Calculated properties

low-density amorphous structure of InGaZnO4 at 4.75 grams per cubic centimetre, Zn atom (bonded to 4 O at 1.90 to 2.22 Å), defect-free, quenched sample 5 by LAK on r2SCAN geometries (remark: such values missed their lab check; a learned potential made the glass; the sign means little, as η is near 1) -> ⁶⁷Zn quadrupolar coupling constant C_Q 23.0 MHz